DFT results

We ran DFT (PBEsol) on CdTaNO2 (P4mm, No. 99) (remark: without LO-TO splitting) and found that its maximum zone-center phonon frequency (no LO-TO splitting) is 714 cm⁻¹.
When VCd3 (Pm-3m, No. 221) is calculated with DFT (r2SCAN), the total magnetic moment per atom is 0.8 μ_B/atom.
We ran MACE-MPA-0 (machine-learned potential) on TaInF3 (Pm-3m, No. 221) and found that its Hill-averaged shear modulus G_H is 13.49 GPa, its Young's modulus E in the Hill approximation is 38.84 GPa, its C11 is 194.0 GPa, its C12 is 63.51 GPa, its C44 is 0.39 GPa and its highest Γ-point phonon frequency of the simulation cell is 466.7 cm⁻¹.
We ran hybrid DFT (HSE06) on CoNiAgCu (Pmm2, No. 25) and found that its theoretical band gap E_g is 0.0 eV.
When CaCu2O2 (I41/amd, No. 141) is calculated with DFT (PBEsol), the formation enthalpy is -1.4 eV atom⁻¹.
When VNi5Cu2 (I4/mmm, No. 139) ((001)-plane biaxial strain: +2.4%) is calculated with DFT (PBEsol), the theoretical band gap E_g is 0.0 eV.
We ran TASK on CePt2Zn3 (P6/mmm) (-2% biaxial strain in the (0001) plane) and found that its total magnetic moment per atom is 0.1 μ_B/atom.
When K2GeCl6 (I4/m, No. 87) is calculated with hybrid DFT (HSE06), the theoretical band gap E_g is 3.4 eV.
When La3Fe2Sn7 (Cmmm, No. 65) is calculated with DFT (PBEsol), the density of states N(E) averaged over approximately E_F ± 0.4 eV is 0.742 states/eV per atom, the spin polarization near E_F is -19.42 % and the maximum local spin moment is 1.107 μ_B.
We ran DFT (r2SCAN) on NbTa (Cmmm, No. 65) and found that its atomic volume is 18 Å³ per atom.
When TiNiAl6 (C2/m) (at 2.5 GPa) is calculated with DFT (r2SCAN), the theoretical band gap E_g is 0.0 eV.
We ran DFT (r2SCAN) on Pd8Mn (I4/mmm) (spins alternating (110) planes) (remark: doubtful: it includes the strain energy of another functional's geometry) and found that its energy referenced to the solution from a ferromagnetic initial guess is 42.39 meV per Mn atom.
We ran hybrid DFT (HSE06) on Na4NpO5 (I4/m, No. 87) and found that its total magnetic moment per atom is 0.1 μ_B/atom.
We ran DFT (r2SCAN) on BaCuSi (P63/mmc, No. 194) and found that its density of states N(E) averaged over approximately E_F ± 0.2 eV is 0.647 states/eV per atom.
When BeMg3S2Se2 (R3m) (-1.5% biaxial strain in the (10-10) plane) is calculated with DFT (PBEsol), the m_e* is 0.25 m₀.
We ran DFT (PBEsol) on Mg3WN4 (I-42m, No. 121) and found that its theoretical direct band gap is 3.122 eV.